K4CuAgAs2 in C2/m, monoclinic by HSE06 => calculated Eg^dir 2.01 eV, calculated Eg (with SOC) 1.85 eV
Ba2ZnFeO6 in Fm-3m, cubic by r²SCAN+U => ħω_p (intraband, unscreened) 1.82 eV, solar absorptivity of the opaque material 67 %, light transmittance τv of a 10 nm layer 59 %, mean ε2 over 800–2500 nm (interband only, no Drude term) 5.9
La6CTe5 in C2/m, monoclinic by r²SCAN+rVV10 => ρλ figure of merit along the worst transport axis 26.3 ×10⁻¹⁶ Ω m²
BaGa2B2O7 in Cmcm, orthorhombic by r2SCAN => electron effective mass along c 0.39 m0, electron effective mass along [010] 0.48 m0, electron effective mass along a 0.49 m0
RhBi2 in Pnnm, orthorhombic by r²SCAN+rVV10 => interband ε2 at 3 eV 25, interband ε2 at 5 eV 7.8
Cs2NaTlAs2 in Ibam, orthorhombic by HSE06 => calculated Eg^dir 1.23 eV, calculated Eg (with SOC) 1.03 eV, calculated spin-orbit-corrected direct band-gap energy 1.15 eV
Sr2Al7 in P-3m1, trigonal by r2SCAN => interband ε2 at 0.5 eV 80, interband ε2 at 0.75 eV 60, interband ε2 at 1 eV 48, interband ε2 at 1.25 eV 41, interband ε2 at 1.5 eV 37, interband ε2 at 2 eV 30
Li2U3O7(PO4)2 in I41/amd by r2SCAN => ΔHf -2.94 eV per atom
Y4N2Te2S in C2/m, monoclinic by r²SCAN shifted to the HSE06 gap => long-wavelength refractive index 2.61, ion-clamped dielectric constant 6.83, index of refraction n for 589 nm light 2.91, Δn (long-wavelength limit) 0.133, refractive-index anisotropy at 589 nm 0.287, absorption threshold for vertical transitions at α = 1 μm⁻¹ 1.80 eV
Pr4V5Si4O22 in P-1, triclinic by r²SCAN+U (remark: 4f levels left out; 4f moments left out) => pressure derivative of the band gap -13.6 meV/GPa, calculated slope of Eg versus the natural logarithm of volume 2.26 eV, calculated slope of the minimum direct gap vs. ln(V/V0) 1.47 eV, log-log slope of magnetic moment versus volume 0.10, K 166 GPa
Ba8Ni2Au in C2/m, monoclinic by r2SCAN => PDOS(EF) of barium 5d orbitals per eV per atom of Ba 0.71, PDOS(EF) of nickel 3d orbitals per eV per atom of Ni 0.17, PDOS(EF) of gold 5d orbitals per eV per atom of Au 0.037
Ca5Ga2Sn5 in C2/m, monoclinic by r2SCAN => ρλ figure of merit along the worst transport axis 39.8 ×10⁻¹⁶ Ω m²
ScMg2Ga in P4/mmm, tetragonal by r2SCAN => magnitude of the Mg quadrupole coupling constant 4.58 MHz, frequency of the uppermost Mg NQR line 1.32 MHz, Vzz at the Ga nucleus 5.67 ×10²¹ V/m², (Vxx − Vyy)/Vzz at the Ga site 0.00, magnitude of the Ga quadrupole coupling constant 23.4 MHz, frequency of the uppermost Ga NQR line 11.7 MHz
Li4FeW2SbO12 in P1, triclinic by r²SCAN+U => mean Bader basin volume V_Bader of Li 3.0 Å3, mean Bader basin volume V_Bader of Fe 7.5 Å3, mean Bader basin volume V_Bader of W 8.5 Å3, mean Bader basin volume V_Bader of Sb 8.7 Å3, mean Bader basin volume V_Bader of O 13.0 Å3
CeSn2S4 in Cmcm by r2SCAN => ΔHf -1.08 eV per atom
BaNiCo2F8 in P-1, triclinic by r²SCAN+U => magnitude of the Ni quadrupole coupling constant 8.38 MHz, frequency of the uppermost Ni NQR line 4.30 MHz, Vzz at the Co nucleus 6.42 ×10²¹ V/m², (Vxx − Vyy)/Vzz at the Co site 0.72, magnitude of the Co quadrupole coupling constant 65.2 MHz, frequency of the uppermost Co NQR line 13.2 MHz
Ni4Zn5 in I4/mmm, tetragonal by r2SCAN (remark: metallic, and in good metals electrons carry most of the heat) => B/G ratio 2.67, longitudinal sound velocity 5.20 km s⁻¹, transverse wave speed cT 2.60 km s⁻¹, average sound velocity 2.91 km s⁻¹, Debye temperature θD 380 K, minimum phonon thermal conductivity 1.1 W/(m K)
Ba2Ga2Al in C2/m, monoclinic by r2SCAN => volume per atom 29.8 A^3/atom
Sr3ScAs3 in Cmce, orthorhombic by r²SCAN+rVV10 shifted to the HSE06 gap => long-wavelength refractive index 2.69, ion-clamped dielectric constant 7.25, index of refraction n for 589 nm light 3.24, Δn (long-wavelength limit) 0.075, refractive-index anisotropy at 589 nm 0.266, absorption threshold for vertical transitions at α = 1 μm⁻¹ 2.12 eV
Mg3Ru2IrSn3 in P-62m, hexagonal by r2SCAN => ρλ figure of merit along the worst transport axis 22.9 ×10⁻¹⁶ Ω m²
Ag2PbSnBr6 in R-3, rhombohedral by r²SCAN+rVV10 => nearest-neighbour Ag–Br distance 2.85 Å, nearest-neighbour Sn–Br distance 2.96 Å, nearest-neighbour Pb–Br distance 3.02 Å
CsXeF7 in P213, cubic by r2SCAN => elastic constant C11 25.2 GPa, elastic constant C12 11.6 GPa, elastic constant C44 7.2 GPa
Zr2IrPt in Pmc21, orthorhombic by r2SCAN => elastic shear modulus 47.2 GPa, Young's modulus 130 GPa, Poisson's coefficient ν 0.38, volumetric mass density 12.6 g/cm³, K 172 GPa, AU 0.85
Tl2CN2 in P-1, triclinic by r²SCAN+rVV10 => nearest-neighbour C–N distance 1.23 Å, nearest-neighbour Tl–N distance 2.51 Å